First-principles data

PbTe(111) on La$_{2}$O$_{2}$S(0001)
functional: r²SCAN+rVV10 with HSE06 band edges
valence band offset E$_{v}$(PbTe) − E$_{v}$(La$_{2}$O$_{2}$S): 1.77 eV
conduction band offset E$_{c}$(PbTe) − E$_{c}$(La$_{2}$O$_{2}$S): -1.93 eV

Fm-3m BaS(100) on F-43m CdTe(110), fit 2
functional: r²SCAN+rVV10
ideal work of separation: 0.414 J/m²
shortest interatomic distance across the interface: 2.59 Å
dipole potential step across the interface: -1.36 eV

N-ended MoN(11−20) (δ-MoN type) with a Ni(111) overlayer
functional: r²SCAN+rVV10
ideal work of separation: 2.39 J/m²
W$_{ad}$ (capped at 2γ_metal): 2.39 J/m²
Young's contact angle: 91.9 deg
vertical distance across the interface: 0.936 Å

4H-SiC covered by a-Sc$_{0.8}$Al$_{0.2}$O$_{1.5}$
functional: r2SCAN meta-GGA
remark: a learned potential made the glass
insulator density: 3.49 g cm⁻³
optical permittivity of the dielectric: 3.84

R-3m CdCN2(11-20) on Fm-3m Ba2MgWO6(110)
functional: r²SCAN+rVV10
ideal work of separation: 0.786 J/m²
shortest interatomic distance across the interface: 2.21 Å
dipole potential step across the interface: 0.111 eV

film of CaTiO$_{3}$(010) on BaSrTi$_{2}$O$_{6}$(110) [perovskite (100)]
functional: r²SCAN+rVV10
ideal work of separation: 2.79 J/m²
shortest interatomic distance across the interface: 1.91 Å
dipole potential step across the interface: -2.22 eV

NaBr(100) on Ba$_{2}$NF(10-14)
functional: r²SCAN+rVV10 with HSE06 band edges
valence band offset E$_{v}$(NaBr) − E$_{v}$(Ba$_{2}$NF): -2.82 eV
conduction band offset E$_{c}$(NaBr) − E$_{c}$(Ba$_{2}$NF): 0.682 eV

cubic tantalum(III) nitride
functional: r2SCAN meta-GGA
epitaxial strain on ZnO(0001) at the optimal symmetry-conserving lattice match: 4.1 %
minimum coincidence cell area A$_{min}$ on ZnO(0001) for misfit up to 2%: 109 Å²
misfit strain for the best simple symmetry-preserving match to ZnO(0001): 4.1 %
in-plane strain for the best simple epitaxial match to (0001)-oriented ZnO: 4.1 %